Calculations on Zn3CdSrSe5 in P2_13 (face: (2 1 1)) with r²SCAN+rVV10, with faces that a learned potential relaxed and DFT didn't yield a formation energy of a 5 nm particle, from slabs that a learned potential relaxed and DFT didn't of -0.932 eV per atom.
Calculations on ZnCdHg2S4 in P2 with r2SCAN yield an energy of formation of -0.54 eV/atom.
With HSE06+D3, we obtain for SnKP in R3m a net moment of 0.00 μB/atom.
Calculations on CoCr2B2 in P4/mbm with r2SCAN yield an energy of formation of -0.31 eV/atom.
With a fit to the RPA's screening (on r²SCAN's bands), we obtain for rocksaline WMgN2 an inverse range of the screening of 1.50 Å⁻¹.
With r2SCAN, we obtain for the (101) surface of Nb3Os2Ir3 in P42/n a surface energy of 2.84 J/m2.
Calculations on ZrLuKO4 in P-42_1m with r2SCAN yield a density of 5.88 g/cm³, an energy above competing phases of 44 meV/atom and a cohesive energy of 6.49 eV/atom.
Calculations on AlSc3O6 in R-3 with r2SCAN yield a volume of 11.0 Å³/atom.
With r2SCAN, we obtain for FePt2Cd in P4/mmm a shear modulus of 68 GPa and a Young's modulus of 182 GPa.
Calculations on barium metatantalate in Fm-3m with r2SCAN yield a hole self-trapping energy of 0.45 eV and a depth of the self-trapped hole's level of 1.45 eV.
With r2SCAN, we obtain for Sn4In2CuCo in C2/m a density of 8.02 g/cm³, an energy above competing phases of 108 meV/atom, a cohesive energy of 3.23 eV/atom and a states at Fermi level of 0.43 per eV per atom.
Calculations on Li2LaSiN3 in C2/m with HSE06 yield a calculated least direct gap of 2.38 eV and a calculated band gap with spin-orbit coupling of 2.38 eV.
With r²SCAN+rVV10, we obtain for ThGa2I6 in P2_1/c a volume of 40.4 Å³/atom.
With the study of doping limits (r²SCAN, against HSE06's band edges), we obtain for Sr7MgBe13As14 in P3 a p-type doping limit above the valence-band top of -0.61 eV and a n-type doping limit below the conduction-band bottom of 0.15 eV.
Calculations on bismuth oxyselenide in I4/mmm with the study of doping limits (r²SCAN+rVV10, against HSE06's band edges) yield a p-type doping limit above the valence-band top of 0.08 eV and a n-type doping limit below the conduction-band bottom of -0.58 eV.
Calculations on Al3In4LiAs6Te2 in P-4m2 with HSE06 yield a calculated least direct gap of 1.48 eV and a calculated band gap with spin-orbit coupling of 1.33 eV.